the gas-phase dissociative electron attachment e⁻ + Pt(CO) → Pt⁻ + CO by CCSD(T)//ωB97X-D3(BJ) (remark: not checked against measurements; includes a large, rough spin-orbit shift) → 0 K thermochemical limit for the reaction 0.74 eV
[BaCl(H₂O)₇]⁺(aq), distorted dodecahedral, singlet by ωB97M-V/SMD//B3LYP-D4 with no outer waters → intrinsic atomic orbital (IAO) charge of the Ba atom 1.84 e, q_IAO(Cl ligand) -0.81 e, mean q_IAO per H₂O ligand 0.00 e, IAO partial charge of the most positively charged hydrogen atom 0.425 e
H-covered Si(001)-2×1, strained by −3.0% in its plane, neutral Pb atom on Si's site, 2.22 nm² cell by r2SCAN+rVV10 → Hirshfeld charge of the Pb atom (in the top atomic layer) 0.16 e, Hirshfeld charge of the Pb atom (in the second atomic layer) 0.08 e, Hirshfeld charge of the Pb atom (in the third atomic layer (between the dimer rows)) 0.09 e, Hirshfeld charge of the Pb atom (in the third atomic layer (under a dimer row)) 0.09 e, Hirshfeld charge of the Pb atom (in the fourth atomic layer (between the dimer rows)) 0.09 e, Hirshfeld charge of the Pb atom (in the fourth atomic layer (under a dimer row)) 0.07 e
gas-phase reaction Ti(OMe)4 + H2O → Ti(OH)(OMe)3 + MeOH by transition-state theory on PBE0-D3(BJ) (remark: not checked against measurements; the saddle lies below the separated products; the barrier from the reactants' complex may be much higher) → log10 k_eff (s⁻¹) per molecule at 100 Pa co-reactant pressure and 200 °C 0.6, log10 k_eff (s⁻¹) per molecule at 100 Pa co-reactant pressure and 300 °C 0.9, log10 k_eff (s⁻¹) per molecule at 100 Pa co-reactant pressure and 400 °C 1.1
Si3N4 on the polar faces of GaN, N atom (bonded to 2 Si at 1.72 to 1.73 Å and 1 Ga at 1.95 Å; 1.3 Å into the amorphous Si3N4 from the interface at the Ga face (0001) of GaN) in a stack by HSE06 ΔSCF (remark: atoms' shifts narrowly missed their lab check; one small model of the interface; includes this model's interface dipole) → ΔEB(N 1s) referenced to the average line position inside the GaN -0.26 eV
gas-phase reaction AsH2Ph → AsH2 + Ph by a collision-limit estimate on CCSD(T)//PBE0-D3(BJ) (remark: not checked against measurements) → log10 of the upper-bound first-order rate constant (s⁻¹) in the high-pressure limit at 200 °C -15.4, log10 of the upper-bound first-order rate constant (s⁻¹) in the high-pressure limit at 300 °C -9.6, log10 of the upper-bound first-order rate constant (s⁻¹) in the high-pressure limit at 400 °C -5.5
surface step BH₂OC(CH₃)(CHC(CH₃)(O))* → BHOC(CH₃)(CHC(CH₃)(O))* + H* on the Mo(111) surface by harmonic transition-state theory on RPBE//rev-vdW-DF2 → log10 of the forward rate constant in s⁻¹ at 200 °C 13.0, log10 of the forward rate constant in s⁻¹ at 300 °C 13.1, log10 of the forward rate constant in s⁻¹ at 400 °C 13.1, log10(k_rev/s⁻¹) at 300 °C, per site at unit coverages 8.2, log10 of the reaction probability per gas-surface collision at 300 °C 0.0
gas-phase negative ion formation via e⁻ + GeOF₂ → GeOF + F⁻ by ωB97M-V//ωB97X-D3(BJ) (remark: not checked against measurements) → 0 K thermochemical limit for the reaction 1.09 eV
SiH(NMe2)3 adsorbed on bare AlN(10-10), intact molecule, surface coverage 1.08 nm^-2 by r2SCAN+rVV10 (remark: at best metastable, as a reacted form is lower in r2SCAN+rVV10) → E_def(surface) 0.44 eV, molecular deformation energy on adsorption 0.92 eV, adsorbate-surface interaction energy E_int at the adsorbed geometry -3.93 eV, Ec^nl contribution to E_ads -0.73 eV
In-Zn-O in the amorphous phase (In:Zn at. ratio 1:1), In atom (bonded to 6 O at 2.08 to 2.27 Å), quenched structure 2, no defects by r2SCAN with semicore states (remark: such values missed their lab check, which had only other elements; a learned potential made the glass) → ¹¹⁵In quadrupolar coupling constant C_Q 135 MHz
SiO₂ (amorphous, 4.1 surface OH per nm²), C atom (in a molecule with no bond to the surface; bonded to 3 H and Ga; C-Ga 1.98 Å; one of 2 alike) of intact adsorbed GaMe3, at a coverage of 0.69/nm² by r2SCAN ΔSCF on r2SCAN+rVV10 geometries (remark: its lab check passed, but had no case like this; one small patch, and a learned potential made the glass; the surface is metastable, as it has a lower form) → binding energy Eb of the carbon 1s level with respect to the vacuum level of the surface without adsorbates (calibrated to one measured line) 289.11 eV
H_i point defect near the interface of a-HfO₂ on a-InGa₃Zn₂O₈, depth of 4.9 Å in amorphous InGa₃Zn₂O₈ from interface 1, 1 O neighbor(s) in charge state +1, 1 Ga and 1 Zn neighbor(s) in charge state -1 by DFT-HSE06 (remark: one site in one model; its depth differs with its charge) → integrated spin density in charge state +1 0.00 Bohr magnetons, distance from the H atom to its nearest bonded neighbor, O, in the +1 charge state 0.970 Å, IAO atomic charge of H for the defect in charge state +1 0.38 e
amorphous HfO2, one Kr atom, at one cell's bottleneck, centred 1.18 Å from the nearest atom of the undisturbed glass, closest contact Kr to O 2.43 Å, at the transition state by r2SCAN+rVV10 (remark: a learned potential made the glass; bonds of the glass change; the gas only turns or shifts at the saddle; the barrier is only a lower bound for its path; a lower path may be missing) → q_Bader(Kr) 0.02 e, maximum host-atom displacement 2.03 Å, glass strain energy 4.11 eV
ordered Hf₀.₅Zr₀.₅O₂ (Pc), Cr-on-Hf substitution (Cr(Hf)), ordered alloy, ground-state structure in each charge state by DFT-HSE06 (remark: the supercell may bias an open shell's anisotropy; not checked against measurements) → change in defect formation energy at -1.5% volumetric strain under hydrostatic deformation, charge state 0 -64 meV, change in defect formation energy at +1.5% volumetric strain under hydrostatic deformation, charge state 0 45 meV, change in defect formation energy at -2% biaxial strain in the (001) plane for charge state 0 -139 meV, change in defect formation energy at +2% biaxial strain in the (001) plane for charge state 0 -6 meV, change in defect formation energy at -1% strain under uniaxial stress along [100], charge state 0 22 meV, change in defect formation energy at +1% strain under uniaxial stress along [100], charge state 0 -38 meV
Ir (iridium) (Fm3̄m), diffusion of interstitial F by PBEsol on rescaled r2SCAN geometries (remark: not checked against measurements) → migration energy for three-dimensional diffusion excluding zero-point energy 1.27 eV, 3D diffusion barrier with r2SCAN zero-point correction 1.24 eV
amorphous indium gallium zinc oxide with an atomic ratio of In:Ga:Zn = 4:2:3, O atom (neighbours Ga at 1.86 Å (which has 4 O), Ga at 1.87 Å (4 O), In at 2.18 Å (6 O)), quenched structure 3, no defects by r2SCAN ΔSCF (remark: not checked against measurements; a learned potential made the glass) → XPS chemical shift ΔEb of the O 1s level relative to its mean in the defect-free film 0.26 eV
a-InGaZnO₄ (cooling rate 270 K/ps), O atom (bonded to 1 In and 2 Ga; 3.01 Å from the defect) at interstitial H (charge -1; as a hydroxyl; nearest metals Zn at 2.6 Å, In at 2.6 Å, In at 2.7 Å, Ga at 3.0 Å and In at 3.4 Å) by DFT-r2SCAN (remark: such values missed their lab check; a learned potential made the glass; metals trap two of the electrons, and in HSE06 such forms are almost never as stable as charge +1) → ¹⁷O NMR quadrupolar coupling parameter C_Q 5.06 MHz, quadrupolar asymmetry parameter ηQ 0.61
4H-silicon carbide (P6₃mc), Ga-on-Si substitution (Ga(Si)), charge-state-specific ground-state geometry by DFT-r2SCAN (remark: not checked against measurements) → Ω_rel at q = 0 4.2 Å3, dE_f/dε for biaxial strain in the (001) plane, tension positive, q = 0 -75 meV/%, minimum ∂E_form/∂ε over orientations, uniaxial tension along [100] with lateral relaxation, charge state 0 -80 meV/%, rate of change of the formation energy with uniaxial-stress tensile strain along [100], q = 0, highest value over orientations -5 meV/%
freestanding (001)-oriented monoclinic ZrO₂ (P21/c) thin film with a thickness of 2 cation layers, uncovered surfaces by r2SCAN+rVV10 (remark: not checked against measurements; it may have no barrier to the lower form; only metastable) → surface energy (mean of both faces) 2.02 J/m², ΔE_tot w.r.t. the bulk P21/c phase 1693.7 meV per cation, E − E_min (E_min: lowest energy found for this film) 361 meV per cation, magnitude of the vacuum-level step across the film 0.02 eV
reaction Rh(cod)* → Rh* + cod* on Rh(111), cod: 1,5-cyclooctadiene by RPBE//rev-vdW-DF2 (remark: this method puts whole depositions too far uphill) → ΔE_rxn (species adsorbed separately) 1.67 eV
clean Ru(0001), tetrakis(tert-butoxo)hafnium adsorbed on a full inhibitor layer of butylphosphonic acid (bound by BuPO3H2 → PC4H10O3* + ½ H2; 5.7 per nm²), A = 1.57 nm² per cell by rev-vdW-DF2//r2SCAN+rVV10 (remark: not checked against measurements; the reference layer relaxed to a lower form) → molecular E_ads, negative for exothermic adsorption -0.67 eV
Si(001)-(2×1) with H on the surrounding sites and one subsurface As atom right under the reaction site, reaction SiH2Cl2(g) → SiH2Cl* + Cl* (dissociative adsorption) at the two atoms of one dimer (bare Si and bare Si), A = 2.36 nm² per surface cell by HSE06-D3(BJ)//r2SCAN+rVV10 (remark: r2SCAN+rVV10 missed its lab check on barriers; a barrierless path may exist) → forward reaction barrier from the adsorbed state 0.30 eV, ΔE‡ measured from the infinitely separated reactants -0.25 eV, reverse activation energy 1.38 eV, energetic span δE, max(Ej − Ei) with state j after state i 0.30 eV
Si–O bond cleavage in Si(OSiH₃)₃-OH (a cluster model of SiO₂) by aqueous NH₂OH attacking through its O atom, 3 additional explicit H₂O, etchant at 1 mol L⁻¹, associative reaction path by LC-ωPBE-D3(BJ)/SMD//B3LYP-D4 (remark: this method missed its lab check; in ωB97M-V/SMD it lies below a neighboring minimum, so is no barrier from that side) → G_rel of the 2nd TS (H transfer, 25 °C, reference: reactants at infinite separation) 67.2 kJ mol⁻¹
polar Pca2₁ Hf₀.₅Zr₀.₅O₂ with cation-site fractions of 12.5% Y and 12.5% Ta, cell and ions relaxed to zero stress, single Hf₁₂Zr₁₂Y₄Ta₄O₆₄ SQS cell by DFT (LDA) (remark: not checked against measurements) → a-axis length 5.206 Å, b-axis lattice constant 5.014 Å, unit-cell edge c 5.034 Å